Relaxed structures from a DFT study of a free-standing (001) film of 6 cation layers cut from polar orthorhombic (Pca21) HfO2; polar axis c, with 1 H2O taken up on each face per 26 Å² cell, faces named by its polarization as cut

They can include metastable forms, forms that only their symmetry keeps from distorting, and reference structures, such as a clean host or a free molecule. Many lattices were held, and may come from another functional. Learned potentials proposed many of the starting structures, and made any amorphous part.

A film (4 H, 12 Hf and 26 O atoms), relaxed in r2SCAN+rVV10:
42
Lattice="5.0147 0 0 0 5.2247 0 0 0 31.6" pbc="T T F"
H 2.974 3.652 7.018
O 2.7 3.276 7.858
H 1.261 2.801 8.036
O 0.471 2.313 8.438
O 4.887 4.924 8.466
Hf 4.009 3.438 9.397
Hf 0.999 0.736 9.679
O 2.536 2.05 10.408
O 2.501 4.673 10.392
O 0.015 2.067 10.953
O 4.978 4.684 11.026
Hf 1.473 3.378 11.826
Hf 3.551 0.788 11.851
O 2.924 2.484 12.91
O 2.085 5.09 12.886
O 4.591 0.707 13.617
O 0.434 3.311 13.603
Hf 3.974 2.431 14.668
Hf 1.057 5.036 14.659
O 2.48 1.103 15.546
O 2.546 3.716 15.549
O 0.041 1.203 16.075
O 4.989 3.817 16.067
Hf 1.465 2.49 16.96
Hf 3.563 5.107 16.951
O 2.948 1.607 18.008
O 2.069 4.232 17.995
O 0.43 2.437 18.727
O 4.574 5.037 18.734
Hf 3.991 1.539 19.787
Hf 1.053 4.169 19.769
O 2.547 2.839 20.592
O 2.478 0.218 20.668
O 0.055 0.322 21.205
O 0.001 2.938 21.214
Hf 3.518 4.187 21.941
Hf 1.511 1.659 22.206
O 2.342 3.197 23.131
O 3.011 0.583 23.152
H 3.802 1.063 23.568
O 0.211 1.527 23.761
H 0.485 1.941 24.582

A film (4 H, 12 Hf and 26 O atoms), relaxed in r2SCAN+rVV10:
42
Lattice="5.0147 0 0 0 5.2247 0 0 0 30.4" pbc="T T F"
H 4.277 3.372 7.004
H 1.73 1.645 7.528
O 4.924 2.891 7.523
O 2.428 2.298 7.745
O 0.43 0.329 8.168
Hf 1.356 3.873 8.728
Hf 4.05 1.508 8.974
O 2.905 5.058 9.285
O 0.058 3.138 10.093
O 2.528 2.723 10.331
O 4.757 0.737 10.82
Hf 3.584 4.305 11.232
Hf 1.078 2.026 11.697
O 2.221 0.34 12.027
O 4.999 3.639 12.663
O 2.529 3.178 12.922
O 0.298 1.22 13.48
Hf 1.469 4.783 13.863
Hf 3.979 2.511 14.315
O 2.806 0.848 14.685
O 0.033 4.121 15.283
O 2.507 3.668 15.519
O 4.758 1.706 16.103
Hf 3.577 0.049 16.486
Hf 1.065 3.007 16.938
O 2.263 1.361 17.335
O 0.012 4.613 17.899
O 2.555 4.155 18.12
O 0.259 2.195 18.722
Hf 1.456 0.547 19.086
Hf 3.97 3.487 19.588
O 2.689 1.909 20.036
O 4.995 5.152 20.492
O 2.492 4.651 20.655
O 4.763 2.668 21.435
Hf 3.461 1.086 21.769
Hf 1.075 4.148 22.089
O 1.915 0.492 22.922
O 2.453 2.828 22.906
O 4.434 4.93 23.11
H 1.99 2.077 23.363
H 3.747 4.304 23.396

A film (4 H, 12 Hf and 26 O atoms), relaxed in r2SCAN+rVV10:
42
Lattice="5.0147 0 0 0 5.2247 0 0 0 30.8" pbc="T T F"
H 0.505 1.211 6.994
O 4.838 0.733 7.47
H 3.705 4.055 7.579
O 2.313 0.199 7.798
O 4.328 3.411 7.976
Hf 3.339 1.615 8.675
Hf 0.825 4.666 8.918
O 1.869 2.913 9.241
O 4.698 0.945 10.036
O 2.205 0.561 10.348
O 4.956 3.742 10.68
Hf 1.155 2.186 11.192
Hf 3.715 5.056 11.648
O 2.505 3.406 12.046
O 4.832 1.402 12.607
O 2.322 0.988 12.978
O 4.591 4.158 13.308
Hf 3.328 2.605 13.878
Hf 0.824 0.264 14.242
O 2.011 3.852 14.743
O 4.728 1.789 15.224
O 2.25 1.441 15.665
O 4.816 4.475 15.788
Hf 1.026 3.04 16.517
Hf 3.7 0.526 16.846
O 2.329 4.328 17.38
O 0.282 1.507 17.816
O 4.949 4.032 18.24
O 2.894 1.348 18.61
Hf 1.381 5.209 19.117
Hf 4.206 2.609 19.552
O 2.686 3.935 20.02
O 0.675 1.45 20.447
O 0.312 4.144 20.797
O 3.335 1.845 21.427
Hf 1.898 3.223 21.85
Hf 4.627 0.389 22.072
O 3.175 4.465 22.684
O 0.743 1.881 23.099
O 0.777 4.439 23.384
H 0.346 2.516 23.714
H 1.494 4.925 23.806
